Computed values

With optB88-vdW//rev-vdW-DF2, we obtain for the reaction SiH3CH3* → CH3* + SiH3* on Ni-terminated δ-Ni2Si(100) (axes b < a < c) precovered with 5.7 Cl per nm² (1.05 nm² cell) (remark: the same calculation in rev-vdW-DF2 missed its lab check on clean surfaces' barriers; the layer rearranges into a higher form than its reference, and a lower one may exist; the barrier may be too low, as DFT didn't follow the whole path; the clean surface's value is doubtful) a TS energy shift, covered minus clean surface, gas-referenced of 0.57 eV.
Calculations on substitutional carbon (C_O) with additional hydrogen near the a-Al2O3/a-InGaZnO4 heterointerface (0.1 Å into the amorphous InGaZnO4 from interface 2) with hybrid DFT (HSE06) (remark: one site in one model; a metastable level; the glass itself may hold the carrier; its depth differs with its charge; this method missed its lab check) yield a (0/-1) charge transition level above the a-InGaZnO4 VBM of 2.38 eV.
With transition-state theory on r2SCAN+rVV10, we obtain for the reaction Al-O + NH3 → Al-NH2 + H-O of one molecule with one Al-O bond in amorphous Al3O3N (at one 1.77 Å bond picked as typical, with the attacked Al bonded to 3 O and 1 N, and the leaving O to 3 Al at angles of 112° and 114° to the bond) (remark: not checked against measurements; a learned potential made the glass; other bonds change too; includes the molecule's move from another atom, where it may react more easily; the attacked bond doesn't fully break; a higher saddle may lie on the way; no tunnelling or back reaction) a log10 of the pre-exponential factor in s⁻¹ at 25 °C, including the zero-point contribution of 13.8, a log10 of the pre-exponential factor in s⁻¹ at 400 °C, including the zero-point contribution of 13.5 and a log10 of the pre-exponential factor in s⁻¹ at 900 °C, including the zero-point contribution of 13.5.
Calculations on the V(F)-V(F) complex in CaF2 (Fm-3m) (in its lowest form at each charge) with hybrid DFT (HSE06) (remark: the supercell may bias an open shell's anisotropy; not checked against measurements) yield a change in defect formation energy at -1.5% volumetric strain under hydrostatic deformation, charge state +1, Fermi level at the VBM of 9 meV, a change in defect formation energy at +1.5% volumetric strain under hydrostatic deformation, charge state +1, Fermi level at the VBM of -14 meV, a ΔEf at -2% biaxial strain in the (001) plane, lowest-energy defect orientation, q = +1, EF = E_VBM of 54 meV, a ΔEf at +2% biaxial strain in the (001) plane, lowest-energy defect orientation, q = +1, EF = E_VBM of 56 meV, a ΔE_form (-1% strain, uniaxial stress ∥ [110], q = +1, EF at VBM, most stable orientation) of 6 meV and a ΔE_form (+1% strain, uniaxial stress ∥ [110], q = +1, EF at VBM, most stable orientation) of 6 meV.
With optB88-vdW//rev-vdW-DF2, we obtain for CH3-covered Al/Ru-terminated RuAl(110) (1.01 nm² cell) (remark: not checked against measurements) an E_ads per adsorbate at 1.0 nm⁻² (average, negative = bound) of -2.08 eV, an E_ads per adsorbate at 3.9 nm⁻² (average, negative = bound) of -2.13 eV, an E_ads per adsorbate at 5.9 nm⁻² (average, negative = bound) of -2.02 eV, an E_ads per adsorbate at 7.9 nm⁻² (average, negative = bound) of -1.89 eV, an E_ads per adsorbate at 8.9 nm⁻² (average, negative = bound) of -1.83 eV and an E_ads per adsorbate at 9.9 nm⁻² (average, negative = bound) of -1.72 eV.
Calculations on an O atom (bonded to H and C, and to La of the surface; donating an H bond to O) of intact adsorbed MeOH on hydroxylated (0001) slab of hexagonal La2O3 (OH coverage: 10.0 nm⁻²) (coverage 0.83 per nm²) with HSE06 ΔSCF on r2SCAN+rVV10 geometries (remark: its lab check passed, but had no case like this; one of several forms of this termination; the surface is metastable, as it has a lower form; a bond of the surface opens; a little less sure, as it converged slowly) yield an O 1s BE (vs. E_vac of the adsorbate-free surface, one-point calibration to experiment) of 536.39 eV.
Calculations on an O atom (bonded to 3 Ga; 2.88 Å from the defect) (the lower in coupling of 2 such) at an O vacancy holding one H (charge -1; as H on metal; the missing O was bonded to 3 Ga; nearest metals Ga at 1.6 Å, Ga at 1.9 Å, Ga at 2.1 Å, Ga at 3.2 Å and Ga at 3.4 Å) in non-crystalline Ga2O3 with HSE06 on r2SCAN geometries (remark: such values missed their lab check; a learned potential made the glass; metals trap two of the electrons) yield a ¹⁷O NMR quadrupolar coupling parameter C_Q of 5.70 MHz.
Calculations on Ge-H cleavage, Ge(SiH3)3-H cluster for SiGe, HF2⁻ with NH4⁺, aqueous (3 further explicit waters, etchant at 1 mol/L, its parts already together, direct path with no adduct) with PBE0-D3(BJ)/SMD//B3LYP-D4 (remark: this method missed its lab check; ωB97M-V's barriers for Ge and SiGe are far above those from measured etch rates) yield a Gibbs free energy barrier at 25 °C (largest rise from the reactants or any preceding minimum) of 136.7 kJ mol⁻¹ and a log₁₀(k_TST/s⁻¹) per bond (25 °C, [preassociated etchant] = 1 M) of -11.2.